r2SCAN run on sinoite (Si2N2O), Al_Si-F_O pair, charge state 0 (remark: such values missed their lab check) finished: initial-state N 1s core-level binding-energy shift relative to the perfect crystal (single atom 2.2 Å from the defect center, lower value of the 2 inequivalent sites at that distance) = -0.74 eV, average initial-state N 1s core-level shift (CLS, binding-energy scale) from pristine bulk for 2 atoms in the shell 2.2 Å from the defect center, higher in value of the shell's 2 environments = -0.68 eV, initial-state Si 2p BE shift vs. pristine bulk (one atom, 2.5 Å from defect center) = 0.87 eV, initial-state Si 2p BE shift vs. pristine bulk (one atom, 3.1 Å from defect center) = -0.23 eV, initial-state Si 2p core-level shift (CLS) in binding energy vs. pristine bulk, mean over 2 atoms 3.3 Å from the defect centre = -0.27 eV, initial-state N 1s core-level shift (CLS) in binding energy vs. pristine bulk, mean over 2 atoms 3.3 Å from the defect centre = 0.45 eV
DD-PBE0 on HSE06 geometries run on monoclinic HfO2, Sc_Hf-Sc_Hf pair, spin-1/2 center with charge -1 and roughly C1 symmetry (remark: this charge is never the stable one) finished: integrated spin density summed over all Hf sites = -0.01 electrons, integrated spin density summed over all O sites = 1.03 electrons, integrated spin density summed over all Sc sites = -0.02 electrons
harmonic transition-state theory on RPBE//rev-vdW-DF2 run on (CH3)2NNH2* → N(CH3)2* + NH2* on NH/Ir(111) (NH precoverage = 7.8 nm⁻²), periodic surface cell of 1.03 square nanometres (remark: the layer has a lower arrangement that the search missed; any barrier to entering the layer is left out; may be too fast, as any rise to the separated fragments isn't counted) finished: log10 of the reactive sticking probability at 300 °C, assuming no blocking by the layer = -21.0
r²SCAN on HSE06 geometries run on GaAs, Ga_As-Va_As pair, charge +2, spin 1/2, about Cs symmetry, nucleus: As with 4 Ga at 2.43 to 2.46 Å, 4.02 Å from the atom with the most spin, mean of 2 alike (remark: probably depends on the cell's size; the isotropic part lacks core polarization; in a test radical the isotropic part was over 25% off the all-electron value) finished: ⁷⁵As isotropic hyperfine coupling constant a_iso = 8.89 MHz, axial component T of the As-75 hyperfine tensor (A∥ = a_iso + 2T) = 9.53 MHz
r²SCAN+rVV10 run on hydrogen-terminated germanium (111) with one Ge-H bond per top-layer atom, etch step (*Ge)GeH3 + H2O(g) → *GeH + GeH3(OH)(g) (H2O breaking the last Ge-Ge back bond), lateral cell size: 1.25 nm² finished: ΔZPE‡ (relative to the adsorbed state) = 0.02 eV, ZPE correction to ETS (referenced to the separated reactants) = 0.08 eV, ΔZPE_ads (before reaction) = 0.06 eV, zero-point correction ΔE_ZPE to the energy of reaction from isolated reactants to isolated products = -0.02 eV
r²SCAN+rVV10 run on diamond(100)(2×1) + 15.8 Cl/nm², adsorbed on the bare symmetric-dimer surface, in-plane supercell area: 1.01 nm2 (remark: a rebuilt layer, which a real surface needn't reach; r2SCAN+rVV10's magnetism here may be an artefact) finished: mean Bader charge before the modification, lifted surface C bonded to 1 Cl of the added atoms = 0.03 e, final mean Bader charge on lifted surface C with 1 bonds to added Cl = 0.12 e, mean length before the modification step of the back bonds to carbon that remain intact, at a lifted surface carbon atom bonded to 1 of the added chlorine atoms = 1.507 Å, average length of the intact C–C back bonds after surface modification, for a lifted surface C bonded to 1 added Cl = 1.409 Å
binary-encounter-Bethe (BEB) theory on G0W0 levels//ωB97X-D3(BJ) run on gaseous GeI4, name: germanium tetraiodide (remark: not checked against measurements) finished: electron-impact ionisation rate coefficient for Maxwellian electrons at kT = 2 eV = 1.4e-15 m³/s, electron-impact ionisation rate coefficient for Maxwellian electrons at kT = 3 eV = 9.9e-15 m³/s, electron-impact ionisation rate coefficient for Maxwellian electrons at kT = 5 eV = 5.5e-14 m³/s, electron-impact ionisation rate coefficient for Maxwellian electrons at kT = 10 eV = 2.3e-13 m³/s
LAK on r²SCAN geometries run on amorphous InGaZnO4 quenched at 3 K/ps, Ga atom (bonded to 4 O; 3.55 Å from the defect) at an O vacancy holding one H (charge -1; as H on metal; the missing O was bonded to 2 Ga and 2 Zn; nearest metals Ga at 1.6 Å, Zn at 1.7 Å, Zn at 2.0 Å, Ga at 2.5 Å and Zn at 3.4 Å) (remark: such values missed their lab check; a learned potential made the glass; it may ionize in a larger cell; metals trap two of the electrons, and in HSE06 such forms are almost never as stable as charge +1; the sign means little, as η is near 1) finished: gallium-71 quadrupolar coupling C_Q = 6.4 MHz
DD-PBE0 on HSE06 geometries run on rutile SnO2 (space group No. 136), Os_Sn, charge +3, spin 1/2, about D2h symmetry, nucleus: Sn with 6 O at 2.03 to 2.23 Å, 3.8 Å from the atom with the most spin, mean of 4 alike (remark: the isotropic part lacks core polarization) finished: isotropic ¹¹⁹Sn hyperfine coupling constant A_iso = -15.4 MHz, ¹¹⁹Sn dipolar hyperfine coupling T (A∥ = a_iso + 2T) = -3.53 MHz
r2SCAN run on indium zinc oxide (amorphous, 1 In per 1 Zn), In atom (bonded to 5 O; to 6 O without the defect; 2.05 Å from the defect) at an O vacancy (charge 0; the missing O was bonded to 2 In and 2 Zn; nearest metals In at 1.7 Å, In at 2.0 Å, Zn at 2.1 Å, Zn at 2.5 Å and In at 3.6 Å) (remark: not checked against measurements; a learned potential made the glass; with the core hole its sign may differ) finished: initial-state In 1s core-level binding energy shift relative to the In average in the defect-free film = 0.41 eV, initial-state chemical shift of the In 1s XPS binding energy from the same atom's defect-free value = 0.48 eV
LDA run on monolayer AlInS2Se in the α-In2Se3 structure (bottom to top: S-Al-Se-In-S), also polar but AbBaC-stacked, relaxed at its own lattice parameter, the polar form meaning the one with its fourfold metal underneath (remark: not checked against measurements) finished: relative energy with respect to the polar structure = -13.39 meV per 5-atom cell
HSE06 run on Si_Hf near the o-phase Hf0.5Zr0.5O2(100)/amorphous SiO2 heterointerface, at a depth of 0.1 Å in amorphous SiO2 from interface 1, 6-fold coordinated by O (remark: one site in one model; a metastable level; includes a wider rearrangement of the stack; not converged with the cell's size; this method missed its lab check) finished: position of the 0/-1 level above the valence-band top of orthorhombic Hf0.5Zr0.5O2 = 5.50 eV, E_CBM(orthorhombic Hf0.5Zr0.5O2) − ε(0/-1) = 0.06 eV, Fermi level above the amorphous SiO2 VBM at which charge states 0 and -1 have equal formation energy = 6.06 eV, (0/-1) charge transition level below the CBM of amorphous SiO2 = 1.41 eV, position of the -1/-2 level above the valence-band top of orthorhombic Hf0.5Zr0.5O2 = 4.59 eV, E_CBM(orthorhombic Hf0.5Zr0.5O2) − ε(-1/-2) = 0.97 eV
ωB97M(2) with measured sublimation enthalpies and rev-vdW-DF2's formation energy of the solid run on the reaction RuCp2(g) + 3 Al(C2H5)3(g) → RuAl(s) + 2 AlCp(g) + 6 C2H4(g) + 3 C2H6(g) + 3/2 H2(g) (remark: the same calculation in ωB97M-V missed its lab check) finished: ΔHr at 298 K = 3.78 eV
PBEsol on r²SCAN geometries run on hexagonal VN (space group No. 187), Os_i migration (remark: not checked against measurements) finished: barrier to migration parallel to the (001) plane = 1.60 eV, barrier to long-range 3D migration = 1.60 eV, solution energy at the highest saddle point, relative to bulk Os = 14.71 eV, true interstitial energy above the ground-state configuration on a host lattice site = 1.29 eV, interstitial migration energy Em along a path that never takes a substitutional site = 0.65 eV
r2SCAN run on Zn-doped AlAs (F-43m, 3.4×10²⁰ cm⁻³, 1.56% of Al sites substituted), periodically doped with neutral impurities, r2SCAN cell parameters from before doping, excluding SOC (remark: not checked against measurements) finished: depth of the Fermi level below the VBM = 0.087 eV, depth of the Fermi level below the CBM = 1.846 eV
HSE06 run on anatase TiO2, Co_Ti, charge -1, spin 2, about Cs symmetry, nucleus: O with 2 Ti at 1.87 to 1.88 Å and 1 Co at 2.09 Å, 2.09 Å from the atom with the most spin finished: ¹⁷O A_iso = -11.6 MHz, ¹⁷O dipolar hyperfine coupling T (A∥ = a_iso + 2T) = -4.03 MHz, quadrupolar coupling constant χ of oxygen-17 = 1.91 MHz, nuclear quadrupole coupling asymmetry η = 0.11, atomic spin population (Voronoi partitioning) = 0.091 electrons, s contribution to the site's PAW-sphere spin magnetisation = 0.006 electrons
ωB97M-V//ωB97X-D3(BJ) run on gas-phase oxidative addition Ru(chd)(CO)2 + PH3 → RuH(PH2)(chd)(CO)2, chd: 1,3-cyclohexadiene finished: Eckart-barrier tunneling enhancement factor at the highest saddle point at 100 °C = 1, Eckart-barrier tunneling enhancement factor at the highest saddle point at 200 °C = 1, Eckart-barrier tunneling enhancement factor at the highest saddle point at 300 °C = 1, Eckart-barrier tunneling enhancement factor at the highest saddle point at 400 °C = 1
rev-vdW-DF2 run on clean TiN(100) surface, ordered monolayer of the amine C4H11N (R-NH2 → RNH2*, R = butyl) (remark: this kind of calculation missed its lab check) finished: optimal packing density among 3.2, 3.74 and 4.48 (lowest energy per molecule) = 3.20 molecules/nm²
B3LYP-D4/C-PCM run on scission by aqueous HF2⁻ of the Ge–N bond in a GeF3-NH2 cluster modeling the oxidized surface of germanium nitride, extra explicit waters: 3, etchant: 1 M, mechanism: associative (remark: this method missed its lab check; another path, with a much lower barrier, may be taken instead) finished: free energy rise between the two structures that determine the ωB97M-V barrier (25 °C) = 74.5 kJ/mol
harmonic transition-state theory on optB88-vdW//rev-vdW-DF2 run on reaction Sc(acac)3* → Sc(CH3C(O)CHC(CH2)O)(acac)2* + H* on Al/Sc-terminated Al3Sc(111) precovered with 4.9 CH3 per nm², 2.03 nm² cell, acac: acetylacetonate (remark: the same calculation in rev-vdW-DF2 missed its lab check on clean surfaces' barriers; any barrier to entering the layer is left out; may be too fast, as any rise to the separated fragments isn't counted) finished: log10 of the reactive sticking probability at 300 °C, assuming no blocking by the layer = -2.2
HSE06 on r²SCAN+rVV10 geometries run on 2H-MoS2 (P63/mmc) with Sn on 4.17% of the Mo sites (7.7×10²⁰ cm⁻³), bulk layered crystal, periodic array of neutral dopants, at the undoped r2SCAN+rVV10 lattice, site symmetry mm2, no spin-orbit coupling (remark: not checked against measurements; another form is close in energy, and other methods may prefer it; the valence band edge is ill-defined) finished: dopant-induced shift ΔE of the lowest-lying sublevel of the minority-spin valence-band edge = -0.398 eV, lowest Ev sublevel spectral weight (minority spin) = 20 %, energy shift on doping of the second-lowest component of the split valence band maximum in the minority-spin channel = -0.108 eV, host VBM character of the second-lowest VBM-derived minority-spin level = 51 %, minority-spin shift upon doping of the 3rd-lowest valence-band-edge sublevel = 0.393 eV, weight in the minority-spin spectral function of the third-lowest split valence-band-edge level = 19 %
RPBE run on Mn-for-Cu substitution at the Al-terminated θ-CuAl2(001)‖TiN(001) coincidence interface, A = 0.72 nm² per solute, coincidence lattice of 1:4 surface meshes, azimuthal rotation 0°, TiN strained by 0.3% and 0.3% (remark: not checked against measurements; an idealized interface, with no sites tried inside the TiN) finished: impurity segregation energy at the most favourable site with respect to a substitutional lattice site in bulk CuAl2 (negative = exothermic) = -0.44 eV
r²SCAN on PBEsol geometries run on non-crystalline Ru45Mo30N25, quenched from the melt (remark: a learned potential made the glass) finished: DOS at the Fermi level = 0.65 states/(eV atom)
PW6B95-D3(BJ)//ωB97X-D3(BJ) run on protonolysis reaction Mo(CH2CHCH2)4(g) + HI(g) → Mo(CH2CHCH2)3I(g) + CH3CHCH2(g) (remark: the same calculation in ωB97M-V missed its lab check on activation energies) finished: ΔHTS (298 K, singlet, step 2 of 2, vs. separated reactants) = 32.9 kJ/mol
HSE06 run on beta-Ga2O3 (space group No. 12), C_O-Mg_Ga pair, charge 0, spin 1/2, on the O site with 3 Ga at a mean 1.91 Å and the Ga site with 6 O at a mean 2.00 Å, about C1 symmetry, nucleus: Mg with 5 O at 1.98 to 2.10 Å, part of the defect, 2.74 Å from the atom with the most spin (remark: the isotropic part lacks core polarization) finished: ²⁵Mg isotropic hyperfine coupling constant = -3.51 MHz, b(²⁵Mg) = (A∥ − a)/2 = -0.69 MHz
DD-PBE0 on HSE06 geometries run on 4H-SiC (space group P63mc), Ti on Si's site next to interstitial O, 4H polytype, charge -1, spin 1/2, on the quasi-cubic site of Si, about Cs symmetry, nucleus: C with 4 Si at 1.86 to 1.92 Å, 4.7 Å from the atom with the most spin (remark: this charge is never the stable one; sensitive to the k-mesh) finished: isotropic HFCC for ¹³C = 24.9 MHz, ¹³C anisotropic hyperfine parameter b (A∥ = a + 2b) = 0.93 MHz, atomic spin population (Voronoi partitioning) = 0.011 electrons
r²SCAN+rVV10 run on otherwise clean GaN(11-20), reaction N2H4(g) + Cl* → N2H3* + HCl(g) (exchange with a surface group; the molecule's H atom bonds to the surface group's Cl atom, and the rest of the molecule stays on the surface) at a surface Ga atom, a neighbouring N bears H, 1.14 nm² cell (remark: not checked against measurements) finished: reactant Ead (negative for exothermic adsorption) = -2.16 eV, reaction energy with reactants and products at infinite separation = 0.33 eV
PBEsol ΔSCF on r²SCAN+rVV10 geometries run on adsorbate-free Ti(0001), O atom (in OH; bonded to H, and to 3 Ti of the surface) of reacted acetic acid (split into C2H3O (on Ti) and OH (on Ti)), adsorbate coverage of 0.84 per nm² (remark: its lab check passed, but had no case like this; other products may be lower) finished: O 1s core-level binding energy (CLBE, Fermi-level reference, aligned to one measured peak) = 532.84 eV
DD-PBE0 on HSE06 geometries run on monoclinic ZrO2 (space group No. 14), Ge_Zr-Ge_Zr pair, charge -1, spin 1/2, about C1 symmetry, nucleus: Zr with 7 O at 2.05 to 2.27 Å, 3.64 Å from the atom with the most spin (remark: this charge is never the stable one; the isotropic part lacks core polarization) finished: ⁹¹Zr anisotropic hyperfine coupling constant b (A∥ = a + 2b) = -1.23 MHz
PBEsol run on layered hexagonal ZnO with Al donors on 12.5% of the cation sublattice and compensating metal-site vacancies on 6.25% of it, flat layers imposed, stress-free, Zn39Al6O48 SQS supercell, one configuration (remark: not checked against measurements) finished: energy referenced to the wurtzite polymorph = 65.3 meV per formula unit
HISS run on near-interface Ga dangling bond backed by three N, SiO2 on the polar faces of GaN, 0.7 Å into the GaN from interface 1, the Ga face, (0001), of GaN against SiO2, total charge 0, reaction: among the atoms of Ga-H + NH3, a step that breaks Ga-H and N-H and forms Ga-N and H-H (remark: one path at one site in one model; a more direct path may be much lower; not checked against measurements) finished: activation energy of the forward reaction = 1.71 eV, backward barrier = 0.34 eV
r2SCAN run on N_O in amorphous In-Ga-Zn-O (In:Ga:Zn = 2:2:1), at an O site with original bond lengths of 1.85 and 1.86 Å (Ga–O) and 2.25 Å (In–O) (remark: a learned potential made the glass; not checked against measurements, and a related check on crystals missed; a single hole may be bound too weakly; one site in one model; includes a lasting rearrangement of the glass) finished: E_CBM - E(0/-) = 0.27 eV